| Crystal | Symmetry | Method | Total magnetic moment per atom [μB per atom] |
|---|---|---|---|
| rock-salt tantalum monocarbide | Fm-3m | DFT (PBEsol) | 0.00 |